Calculated properties

We ran HSE06 on an C atom in an interstitial position near the boundary between nitrided SiO₂ and 4H-SiC polar faces (5.9 Å into the 4H-SiC from interface 1, the Si face, (0001), of 4H-SiC against nitrided SiO2, bonded to 1 C + 2 Si at charge +2, bonded to 1 C + 3 Si at charge -2) (remark: one site in one model; its rebonding leaves an atom further out short of a bond; this method missed its lab check) and found that its isotropic C1̄3 hyperfine coupling of the atom with the most spin at charge state -1 is 32.1 MHz.